Calculated properties

Pd3Pt3Cu4 (#13), 2/2 superlattice / EAM (force field) / compression modulus 172 GPa
NiZnGa (#131) / PET-OMat-S (machine-learned potential) / compression modulus 105 GPa
Ba4Hg3Ga (Pmm2) / PET-OMat-S (machine-learned potential) / compression modulus 21 GPa
Heusler TaNi2Al / PET-OMat-S (machine-learned potential) / compression modulus 195 GPa
VRu3 (#221) / MACE-MPA-0 (machine-learned potential) / compression modulus 262 GPa
ordered BaAg2ZnSi0.5Ge0.5 (#31), 2/2 superlattice / PET-OMat-S (machine-learned potential) (remark: doubtful: it relaxed to a cell whose proportions differ from the given one's by over 8%) / compression modulus 51 GPa
ZrSnSe4 (I-4) / PBEsol / compression modulus 14 GPa
Zr2CuAsP (P3m1), 2 + 2 superlattice / PBEsol / compression modulus 142 GPa
LaCoNi (#74) / PET-OMat-S (machine-learned potential) / compression modulus 88 GPa
ordered Mg0.5Zn0.5S (#156), 3/3 superlattice / HSE06 / compression modulus 66 GPa
FrCdAs (#187) / HSE06 / compression modulus 26 GPa
Hf2GaC (#166) / PET-MAD-S 1.6 (machine-learned potential) / compression modulus 137 GPa
Ta6WIr5 (Cmmm) / SevenNet-0 (machine-learned potential) / compression modulus 264 GPa
fluorite-type tin dioxide / r2SCAN / compression modulus 228 GPa; vs observed: SnO2 (rutile, P42/mnm): bulk modulus = 203 GPa
Ba2Sr2Pt2AuZn (P-6m2), 2 + 2 superlattice / PET-OMat-S (machine-learned potential) / compression modulus 31 GPa
RuWO4 (#65), 1/1 superlattice / r2SCAN / compression modulus 267 GPa
Hf2V2FeRuNi2 (#25), 1/1 superlattice / PET-OMat-S (machine-learned potential) / compression modulus 174 GPa
ordered Si0.5Ge0.5S2 (#164), 1/1 superlattice / rVV10 / compression modulus 43 GPa
MoWCoNi (P4/nmm), 1 + 1 superlattice / PBEsol / compression modulus 277 GPa
germanium diselenide (#122) / r2SCAN / compression modulus 20 GPa
Y3Ru2Cd (#123) / PET-OMAD-S (machine-learned potential) / compression modulus 86 GPa
VCoSiGe (Pmm2), 1 + 1 superlattice / PET-OMat-S (machine-learned potential) / compression modulus 151 GPa
MoSi2-type Au2Al / r2SCAN / compression modulus 148 GPa
W2Ag2CuAl3 (#99) / PET-MAD-S 1.6 (machine-learned potential) / compression modulus 163 GPa